Computed values

Crystal  Space group  Case  Theory  Remark  E_surf [J/m^2]
W2GeSi3  Amm2  (010) surface, 6.9 Å film  PBE  -  2.06
strontianite (strontium carbonate)  Pnma  (001) facet, t_film = 8.5 Å  MACE-MPA-0 (machine-learned potential)  -  0.75
Sc2CS  P3m1  (11-20) facet, t_film = 5.7 Å  PBEsol  doubtful: it includes the strain energy of another functional's geometry  1.02
NiFeB2  P21/m  (010) facet, t_film = 4.5 Å  MACE-MPA-0 (machine-learned potential)  -  2.46
AlAgSSe  Cc  (010) facet, t_film = 8.3 Å  PET-MAD-S 1.6 (machine-learned potential)  -  0.46
ThSb2 (thorium diantimonide)  P4/nmm  (100) facet, t_film = 4.4 Å  rev-vdW-DF2  doubtful: it includes the strain energy of another functional's geometry  0.99
PtSn3Te8  P-3m1  (10-10) facet, t_film = 11.1 Å  r2SCAN  doubtful: it includes the strain energy of another functional's geometry  0.37
NiCoSi4  R-3m  (11-20) facet, t_film = 7.6 Å  LDA  -  1.89